First-principles data

The reaction 1/2 Cl2(g) → Cl(surface) on Cl/Ta(110) with 1.1 Cl atoms nm⁻² adsorbed on the originally clean surface (in-plane supercell area: 0.92 nm2) was studied in r²SCAN+rVV10 (remark: this method missed its lab check), where its mean ΔE_rxn from zero up to this coverage equals -3.73 eV.
Within ωB97M-V/SMD//B3LYP-D4, Si–Ge bond cleavage in Si(OH)3-GeH3 (a cluster model of SiGe) by aqueous F⁻ in the presence of NH4⁺ (associative mechanism, 3 additional explicit waters, preformed etchant complex at 1 mol/L) (remark: this method missed its lab check) is found to have an electronic energy change from the isolated reactants to the product complex of -133.3 kJ mol⁻¹.
An ordered monolayer of the carboxylic acid C12H25NO2 (R-COOH → RCOO* + H*, R = 11-aminoundecyl, H* on a surface anion) on clean wz-ZnO(10-10) surface (4.47 × 10¹⁴ molecules/cm², 3 per cell) was studied in BEEF-vdW on rev-vdW-DF2 geometries (remark: this kind of calculation missed its lab check; such changes were mostly too negative), where its work function shift ΔΦ on coating (vacuum-level step, excluding band bending) equals -0.91 eV.
Within RPBE//rev-vdW-DF2, the elementary step HCHO* → HCO* + H* on (CH3)3CN-covered Mo(110) with 2.9 preadsorbed (CH3)3CN per nm² (periodic surface cell of 1.75 square nanometres) (remark: the clean surface's cell may differ in width) is found to have a ΔΔE_TS (covered − clean, each vs. gas phase) of 0.45 eV.
Be on Si's site next to Mg on Si's site in 4H-SiC (P63mc) (on the hexagonal site of Si and the hexagonal site of Si, net spin 1 μB at charge -1 and 0 μB at charge -2, in a metastable form at charge -2) was studied in r2SCAN meta-GGA (remark: the spin is unsure; this method missed its lab check), where its double acceptor level (−/2−) above E_v equals 0.85 eV and its double acceptor level (−/2−) below E_c equals 1.76 eV.
Within r²SCAN on HSE06 geometries, Fe_Al in 2H-aluminum nitride (charge state 0, total spin 5/2, approximate point group C3v) is found to have a total aluminum spin population of 0.14 electrons, a total iron spin population of 3.98 electrons and a total nitrogen spin population of 0.88 electrons.
The band of the Si-O stretch of OH bonded to Si (mixed with the motion of the slab's own bonds; bend of OH bonded to Si; the higher in wavenumber of 2 such; 4 modes per cell) at the reacting site before the step Ga-O-H* + HfCl4 → Ga-O-HfCl3* + HCl (earlier: GaMe3 binds at O-H and loses Me as CH4, then H2O replaces the grafted group's Me with OH, releasing CH4 (twice)) on (101)-oriented alpha-cristobalite SiO2 with 4.9 Q3 Si-OH surface sites per nm² (slab model with a cell area of 1.6 nm²) was studied in r²SCAN+rVV10 (remark: such values missed their lab check in r2SCAN+rVV10), where its lower end of the band's harmonic frequency range equals 958 1/cm, its upper end of the band's harmonic frequency range equals 984 1/cm, its harmonic vibrational frequency for an electric field normal to the surface equals 979 1/cm and its harmonic frequency for in-plane polarization equals 968 1/cm.
Within r2SCAN meta-GGA, Pt_B in zirconium diboride (ZrB2) (P6/mmm) is found to have a partial charge on platinum from Bader analysis of -1.77 e, a μ(Pt) of 0 Bohr magnetons, a relaxation volume ΔV_rel of 17.7 Å^3, a nearest Pt–B separation of 2.05 Å and a nearest Pt–Zr separation of 2.65 Å.
Within r2SCAN meta-GGA, an O atom (bonded to 2 In and 2 Zn; 3.49 Å from the defect) at interstitial H (charge +1; as a hydroxyl; nearest metals Zn at 2.3 Å, Zn at 2.5 Å, Zn at 2.8 Å, Ga at 3.1 Å and Zn at 3.1 Å) in amorphous 3:1:2 indium-gallium-zinc oxide (remark: not checked against measurements; a learned potential made the glass; without the cell's charged background, about 0.2 eV higher per unit of positive charge; with the core hole its sign may differ) is found to have an initial-state O 1s core-level binding energy shift relative to the O average in the defect-free film of 0.27 eV and a defect-induced initial-state shift in the O 1s binding energy of the same atom of -0.07 eV.
intermediate 1 for oxidative attack of H2O2 on the Ga-P bond of Ga(OH)2(H2O)-PH2 (GaP model cluster) in aqueous solution (no further explicit waters, etchant at 1 mol/L, multistep oxidation; at this point: with the bond whole and a new group other than water on the metal) was studied in B3LYP-D4/C-PCM, where its distance between the central Ga and the leaving P equals 2.330 Å.
Within r2SCAN meta-GGA, a free-standing (100) nanofilm (thickness 2.93 nm) of titanium monosilicide (TiSi) (Pnma) (36 atomic planes, Ti termination top and bottom, bulk-truncated d_12(Ti–Si) = 0.86 Å, 300 K, I ∥ [010]) (remark: not checked against measurements) is found to have a Sharvin conductance per unit width of 7.71 G₀/nm, a conductance per unit cross-section in the ballistic limit of 0.204 ×10¹⁵ S/m², a (G_bal/A)/(G_bal/A)_bulk of 0.811 and a conductivity ratio σ/σ_bulk assuming equal, constant relaxation times of 0.544.
Within PBEsol on r²SCAN+rVV10 geometries, a shorted capacitor of wurtzite AlN (0001) between Pt(111) electrodes (8 cation planes thick, fcc Pt strained to fit the film, single domain, with 1/3 O added for each outermost cation at its top interface, polarized away from the top interface) (remark: not checked against measurements; an electrode reconstructed; an interface reacted; an electrode reconstructed in the reference capacitor; includes any change in the interface's reconstruction) is found to have an uncorrected change in energy on oxygen uptake by the stoichiometric interface, with O2 at 0 K as reference of -2.24 eV per O added.